When a free-standing (110) slab of tetragonal (P42/nmc) HfO2 with 6 cation layers (indexed in a 3.6 × 3.6 × 5.2 Å basis, double-sided NH3 adsorption, 1 per side per 26 Å² cell) is calculated with one-shot HSE06 on r²SCAN+rVV10 orbitals and geometries (remark: not checked against measurements; it may have no barrier to the lower form; the bare film was held to its symmetry; sensitive to the arrangement of H; only metastable), the shift in bulk-based ionization potential from the bare-slab value (averaged over both surfaces) is -1.56 eV. We ran PBE0-D3(BJ)/SMD//B3LYP-D4 on the aqueous cleavage of the Si-C bond of Si(OH)2-CH2 in the ring Si(OH)2CH2(SiH2CH2) (a cluster model of SiC or SiCO) by acid hydrolysis with H3O⁺ (3 extra explicit H2O, [etchant] = 1 M, direct route, no adduct) (remark: this method missed its lab check; probably too high, as the hydronium must stay beside the bond) and found that its ΔG‡(25 °C, largest rise from reactants or any earlier minimum) is 107.2 kJ/mol and its log10 of the per-bond transition state theory rate in s⁻¹ at 25 °C in 1 M etchant is -6.0. We ran r²SCAN on an O atom (bonded to 3 Hf at 1.98 to 2.45 Å; 2.7 Å from the defect's centre; 2.6 Å into the amorphous HfO2 from the electrode's outer plane) at a Ti vacancy (in the electrode's outer plane against the amorphous HfO2) in a stack of MIM capacitor with TiN(001) electrodes, amorphous HfO2 and amorphous SiO2 dielectrics and 1.7 added O per nm² (remark: one small model of the interface; the stack has a lower, rebuilt form) and found that its Bader atomic charge QB(O) in the electronic ground state is -1.31 e and its core-hole-induced increase in on-site electron occupation for bands within about 1 eV of EF is 0.00. We ran ωB97M-V//ωB97X-D3(BJ) on the gas-phase abstraction Al(N(CH3)2)3 + Cl → Al(CH3NCH2)(N(CH3)2)2 + HCl and found that its molar reaction enthalpy ΔrH at T = 298 K is -54.4 kJ/mol, its Gibbs free energy of the products relative to the reactants at 100 °C and 1 bar is -71.0 kJ/mol, its Gibbs free energy of the products relative to the reactants at 200 °C and 1 bar is -75.8 kJ/mol, its Gibbs free energy of the products relative to the reactants at 300 °C and 1 bar is -80.7 kJ/mol and its Gibbs free energy of the products relative to the reactants at 400 °C and 1 bar is -85.7 kJ/mol. We ran r²SCAN on r²SCAN+rVV10 geometries on a C atom (bonded to O and 2 C) of intact adsorbed hexafluoroacetylacetone (enol) on bare AlN(10-10) (coverage 1.08 per nm²) (remark: at best metastable, as a reacted form is lower) and found that its Bader effective charge of carbon in the ground state is 0.59 e. We ran HSE06 on a Si atom (bonded to 1 O at 1.61 Å, 2 N at 1.67 to 1.81 Å and 1 Br at 2.19 Å; bonded to the added Br; 0.7 Å into the amorphous Si3N4 from the interface) at a Si dangling bond (backed by two N and one O) with added Br (charge 0; 0.2 Å into the amorphous SiO2 from the interface) in a stack of SiO2 on Si3N4 (remark: one small model of the interface) and found that its net charge on Si from ground-state IAO population analysis is 1.43 e. We ran PBEsol ΔSCF on r²SCAN+rVV10 geometries on a C atom (in C2H5; bonded to 2 H and C, and to Ga of the surface) of reacted GaEt3 (split into C4H10Ga (on As) and C2H5 (on Ga)) on bare GaAs(110) (coverage 0.74 per nm²) (remark: its lab check passed, but had no case like this; other products may be lower) and found that its C 1s core-level binding energy (CLBE, from the surface's pre-adsorption vacuum level, aligned to one measured peak) is 288.21 eV. We ran HSE06 on r²SCAN geometries on an O atom (bonded to 1 In and 2 Zn; 2.79 Å from the defect) at interstitial H (charge -1; as H on metal; nearest metals Ga at 1.6 Å, In at 2.2 Å, Zn at 2.6 Å, Zn at 2.7 Å and Ga at 3.6 Å) in a-In–Ga–Zn–O with cation ratio In:Ga:Zn = 1:1:2 (remark: such values missed their lab check; a learned potential made the glass; usually not the lowest form at this charge; includes a lasting rearrangement of the glass) and found that its ¹⁷O quadrupole coupling constant (C_Q) is 4.86 MHz. We ran r²SCAN on an N vacancy with added 2 H near the interface of pseudomorphic Al0.25Ga0.75N on GaN(0001) (depth 1.6 Å in the GaN, Ga-polar (0001) face against Al0.25Ga0.75N, interface 1) (remark: one site in one model; the passivant doesn't stay bonded at the defect; its depth differs with its charge; not checked against measurements) and found that its binding energy (positive if bound) relative to 2 separate atoms of interstitial H 5.3 Å into the GaN (Fermi level at the VBM of GaN) is 0.39 eV. When one In adatom on freestanding intact graphene with the in-plane lattice expanded by 4% biaxially (as adsorbed) is calculated with r²SCAN+rVV10 (remark: the spin state depends on the k-mesh), the Hirshfeld spin moment of In is 0.00 Bohr magnetons and the spin moment of the whole cell (N↑ − N↓) is 0.0 Bohr magnetons. We ran r²SCAN+rVV10 on the band of the bend of SiH bonded to two Cl and Ge (the higher in wavenumber of 2 such; one mode per cell) at the reacting site after the step SiH2Cl2(g) → SiHCl2* + H* (at the two atoms of one dimer (bare Ge and bare Ge)) on bare Ge(001)-2×1 (lateral cell size 2.6 nm²) (remark: not checked against measurements; the product may have lower forms) and found that its IR intensity per cell with the field normal to the surface is 0.0 km/mol. We ran r²SCAN on r²SCAN+rVV10 geometries on an N atom (bonded to H, C and Si) of intact adsorbed SiH2(NHtBu)2 on clean Si(100)-p(2×2) with buckled dimers (adsorbed at a surface density of 0.42 × 10¹⁴ per cm²) (remark: at best metastable, as a reacted form is lower) and found that its Bader effective charge of nitrogen in the ground state is -1.63 e, its N Bader charge (core-hole state, incl. hole charge) is -1.42 e and its increase in the adsorbate's Bader electron population with the core hole (an overestimate of the charge transfer) is 0.23. When an O atom (bonded to 2 Si of the surface) of reacted RuO4 (split into ORu (on Ge and Si), 2 × O (on Ge and Si) and O (on Si)) on clean, dimerized Si0.5Ge0.5(100) with p(2x2) dimer buckling (adsorbed at a surface density of 0.82 × 10¹⁴ per cm²) is calculated with PBEsol ΔSCF on r²SCAN+rVV10 geometries (remark: its lab check passed, but had no case like this; one random arrangement of the alloy; other products may be lower), the O 1s core-level binding energy (CLBE, from the surface's pre-adsorption vacuum level, aligned to one measured peak) is 536.41 eV. When a •N≡Ga2Al dangling bond with an added H, near the interface of Si3N4 on polar-face Al0.25Ga0.75N (depth 1.1 Å in the Al0.25Ga0.75N, N-polar (000-1) face against Si3N4, interface 2) is calculated with r²SCAN (remark: one site in one model; a lower structure may be missing; not checked against measurements), the hydrogen binding energy relative to the interstitial 5.8 Å inside Al0.25Ga0.75N, with the Fermi level at the valence band maximum of Al0.25Ga0.75N (positive if bound) is 1.37 eV, the ΔEb (positive if bound) with respect to H_i 5.8 Å deep in the Al0.25Ga0.75N, EF at midgap(Al0.25Ga0.75N) is 2.45 eV and the H trapping energy relative to the H interstitial 5.8 Å into Al0.25Ga0.75N (positive = bound), EF = EC of Al0.25Ga0.75N is 1.94 eV. We ran r²SCAN on one oxygen atom introduced into the amorphous MoN structure (averaged over models, preferred site half filled, in equilibrium with ³O2 as an ideal gas) (remark: not checked against measurements; a most stable site has a host atom moved to another place, and a lower one may have been missed; a learned potential made the glass) and found that its decimal logarithm of the gas-phase pressure in bar at 25 °C is -95.7 and its decimal logarithm of the gas-phase pressure in bar at 100 °C is -74.5. We ran HSE06 on an O vacancy with added H and OH near the interface of Si4O5N2 on Si(001) (0.3 Å into the amorphous Si4O5N2 from interface 1) (remark: one site in one model; a lower structure may be missing; its depth differs with its charge; not checked against measurements) and found that its binding energy (positive if bound) relative to a free H atom and a free OH radical (charge 0 before and after) is 6.72 eV, its binding energy (positive if bound) relative to a free H atom and a free OH radical (Fermi level at the VBM of Si) is 6.72 eV, its binding energy (positive if bound) relative to a free H atom and a free OH radical (Fermi level at mid-gap of Si) is 6.72 eV and its binding energy (positive if bound) relative to a free H atom and a free OH radical (Fermi level at the CBM of Si) is 6.72 eV. When Be on C's site next to a vacancy of C in C in Fd-3m (charge -2, spin 1, about C3v symmetry, nucleus: C with 3 C at 1.51 to 1.53 Å and 1 Be at 1.73 Å, 2.96 Å from the atom with the most spin, mean of 3 alike) is calculated with PBEsol on HSE06 geometries, the ¹³C Fermi contact term a is 18.1 MHz, the anisotropic ¹³C HFC A_aniso (A∥ = A_iso + 2A_aniso) is 4.12 MHz and the net unpaired spin inside the atomic Voronoi polyhedron is 0.068 electrons. We ran HSE06 on r²SCAN+rVV10 geometries on polar o-Hf0.5Zr0.5O2 with 3.12% of the cations replaced by Zn and 1.56% of the O sites left vacant as compensation (in-plane lattice fixed to the polar phase's (111) plane at 0% biaxial strain, most stable orientation of this phase, one Zr16Hf15ZnO63 special quasirandom structure) (remark: not checked against measurements) and found that its calculated electronic band gap (counting any defect levels) is 5.14 eV. We ran r²SCAN on N_O-Al_Y in cubic Y2O3 (charge +4, C1 symmetry, atom: the defect's N, with 2 O, 1 Al and 2 Y as neighbours) and found that its on-site IFC along the stiffest principal axis (rest of the lattice fixed) is 49.0 eV/Å², its on-site force constant along the intermediate principal axis (all other atoms fixed) is 29.1 eV/Å² and its on-site force constant along the softest direction (all other atoms fixed) is 6.23 eV/Å². When Be4(NO3)6O in solid form (molecular crystal, space group Pa-3, 8 formula units per primitive cell) is calculated with rev-vdW-DF2, the average Be–O bond length is 1.640 Å, the shortest O···N contact between neighbouring molecules is 2.92 Å, the shortest intermolecular O···O distance is 2.89 Å, the shortest intermolecular N···N distance is 3.67 Å and the shortest O···Be contact between neighbouring molecules is 3.44 Å. We ran r²SCAN on interstitially incorporated Mo in amorphous Ge2As3Se5 (q = +3, EF = Eg/2 above the VBM, average of the lowest-energy sites of all cells) (remark: not checked against measurements; a learned potential made the glass; the guest binds to a flaw of the glass in some cells) and found that its dissolution energy relative to bulk Mo is 1.85 eV and its formation energy with μ_Mo set to the energy of an isolated Mo atom is -3.76 eV. We ran r²SCAN on an H atom (neighbours Ga at 1.88 Å (which has 5 O), In at 1.92 Å (4 O), In at 2.25 Å (5 O); nearest O at 2.47 and 2.48 Å) at an O vacancy holding one H (charge -1; as H on metal; the missing O was bonded to 3 In and 1 Ga; nearest metals In at 1.9 Å, In at 2.0 Å, Ga at 2.1 Å, In at 2.7 Å and Ga at 3.7 Å) in a-In-Ga-O (cation ratio In:Ga = 3:1) (remark: such values missed their lab check, which had only other elements; a learned potential made the glass; it may ionize in a larger cell; metals trap two of the electrons, and in HSE06 such forms are almost never as stable as charge +1) and found that its ²H quadrupole coupling C_Q (eQV_zz/h) is 0.049 MHz and its ηQ is 0.38. We ran PBEsol on HSE06 geometries on an In dangling bond (backed by two P and one O) (charge +1; 0.6 Å into the InP from the interface; nearest its centre are In at 0.0 Å, O at 2.1 Å and O at 2.3 Å) in a stack of Al2O3 on indium-terminated (001) InP (remark: atoms' shifts narrowly missed their lab check; one small model of the interface; the defect has rebonded away from its first site) and found that its defect-induced initial-state In 3d core-level shift for one atom 0.0 Å from the defect center is 0.89 eV, its defect-induced initial-state O 1s core-level shift for one atom 2.1 Å from the defect center is 0.46 eV, its defect-induced initial-state O 1s core-level shift for one atom 2.3 Å from the defect center is 0.65 eV, its defect-induced initial-state P 2p core-level shift for one atom 2.5 Å from the defect center is 0.43 eV, its defect-induced initial-state P 2p core-level shift for one atom 2.6 Å from the defect center is 0.65 eV and its defect-induced initial-state Al 2p core-level shift for one atom 2.9 Å from the defect center is 0.44 eV. When Pd at a Σ17(530)[001] STGB of bcc Mo (on the most open Mo site of the GB, 1 solute/0.87 nm²) is calculated with r²SCAN (remark: this method missed its lab check), the E_seg vs. substitutional solute in bulk Mo (E_seg < 0: segregation favored) is -0.80 eV. We ran r²SCAN on HSE06 geometries on Tc on Al's site in α-Al2O3 in R-3c (charge +1, spin 3/2, about C3 symmetry, nucleus: O with 3 Al at 1.86 to 2.01 Å and 1 Tc at 1.96 Å, 1.96 Å from the atom with the most spin, mean of 3 alike) (remark: the sign means little, as η is near 1) and found that its ¹⁷O quadrupole coupling constant is 2.54 MHz. We ran HSE06 on Mn_B in BN in F-43m (total magnetic moment 1 μB for q = +1 and 2 μB for q = 0, metastable configuration at q = 0) (remark: a lower electronic state was found; such values missed their lab check) and found that its reorganization energy in charge state +1, from the optimized geometry of charge state 0 is 0.68 eV, its electron–phonon coupling strength (Huang–Rhys factor) in charge state +1, from the geometry of charge state 0 is 11, its energy of the effective phonon mode at charge +1, 1D configuration coordinate for the +1/0 transition is 53 meV, its reorganization energy in charge state 0, from the optimized geometry of charge state +1 is 0.63 eV, its electron–phonon coupling strength (Huang–Rhys factor) in charge state 0, from the geometry of charge state +1 is 10 and its energy of the effective phonon mode at charge 0, 1D configuration coordinate for the +1/0 transition is 52 meV. When the reaction Al* + 3 F* + 2 Ga(NMe2)3(g) → Al vacancy + AlF(NMe2)2(g) + 2 GaF(NMe2)2(g) at a top Al atom (originally bonded to 5 F) on α-AlF3(11-20) (1.39 nm² cell) is calculated with r²SCAN+rVV10 (remark: this method missed its lab check on which materials etch), the overall energy of reaction per atom etched is 4.82 eV. We ran PW6B95-D3(BJ)//ωB97X-D3(BJ) on the gas-phase reaction WOF4 + PH3 → WO(PH2)F3 + HF (remark: the same calculation in ωB97M-V missed its lab check on transition metals' reaction enthalpies) and found that its molar reaction enthalpy ΔrH at T = 298 K is 99.5 kJ/mol. We ran r²SCAN on La_Zr in m-ZrO2 (M_tot = 1 μ_B at q = 0, M_tot = 0 μ_B at q = -1) (remark: the same atoms are lower as another defect; from an extrapolated curve; such values missed their lab check) and found that its reorganization energy in charge state 0, from the optimized geometry of charge state -1 is 0.73 eV and its electron–phonon coupling strength (Huang–Rhys factor) in charge state 0, from the geometry of charge state -1 is 20. When N_i-As_Si in 4H-SiC (most favourable atomic arrangement for each defect charge) is calculated with r²SCAN (remark: the pair may not be bound; one charge would lose its carrier to a band; not checked against measurements), the (2+/+) defect level above the top of the valence band is -0.18 eV, the pressure coefficient of ε(+2/+1) − EV is 2 meV/GPa and the linear pressure coefficient of E_CBM − ε(+2/+1) is 0 meV/GPa. We ran HSE06 on r²SCAN geometries on an O atom (bonded to 2 In, 1 Ga and 1 Zn; 2.91 Å from the defect) at interstitial H (charge +1; as a hydroxyl; nearest metals Zn at 2.5 Å, In at 2.6 Å, In at 2.7 Å, Zn at 2.9 Å and In at 3.1 Å) in amorphous In-Ga-Zn oxide (In:Ga:Zn = 2:1:2) (remark: such values missed their lab check; a learned potential made the glass) and found that its ¹⁷O quadrupole coupling constant (C_Q) is -2.84 MHz. We ran r²SCAN on r²SCAN+rVV10 geometries on a C atom (in C2H5Zn; bonded to 3 H and C) of the adsorbed product of the step ZnEt2 → ZnEt* + Et* on clean rutile TiO2(110) (adsorbed at a surface density of 0.87 × 10¹⁴ per cm²) (remark: the product may have lower forms) and found that its Bader effective charge of carbon in the ground state is 0.04 e, its C Bader charge (core-hole state, incl. hole charge) is -1.10 e and its increase in the adsorbate's Bader electron population with the core hole (an overestimate of the charge transfer) is 0.14.